Computed values

When monoclinic CsPu3F10 (C2/m) is calculated with r2SCAN+U, the width of the fully spin-polarized energy window below the VBM is 4.38 eV and the opposite-spin CBM relative to the overall CBM is 1.40 eV. We ran r2SCAN+U+rVV10 on orthorhombic Rb3Ti2Cl9 (Cmc21) and found that its width of the fully spin-polarized energy window below the VBM is 1.79 eV and its opposite-spin CBM relative to the overall CBM is 0.47 eV.